We ran MACE-MPA-0 (machine-learned potential) on K3OsS4 in I4/mmm (remark: doubtful: it relaxed to a cell whose proportions differ from the given one's by over 8%) and found that its K0 is 21 GPa.
When TiRu6Si5 (titanium ruthenium silicide) in Cmmm (ε_[010] = +1%, uniaxial) is calculated with WC, the N(E) within ~0.4 eV of EF is 0.207 states/eV per atom.
When Ba2InMnO5 (barium indium manganese oxide) in Ima2 is calculated with PBE+U, the formation enthalpy is -2.47 eV/atom.
We ran HSEsol on Ni6Ga2In in C2/m (on the lattice of Ni6Ga2Al) and found that its theoretical band-gap energy is 0.00 eV.
We ran PET-MAD-S 1.6 (machine-learned potential) on Mg2PbCl6 (magnesium lead chloride) in P-31m (remark: without LO-TO splitting) and found that its highest-frequency Γ mode without LO–TO splitting is 285 cm^-1.
We ran DFT (PBEsol) on K3SeO4F in I4/mcm and found that its volume is 16.7 Å^3/atom.
We ran r2SCAN-L on CdCuAs in I41md (remark: doubtful: it includes the strain energy of another functional's geometry) and found that its formation enthalpy is 0.08 eV/atom.
When CuSiPS in R3m is calculated with DFT-LDA, the volume is 17.1 Å^3/atom.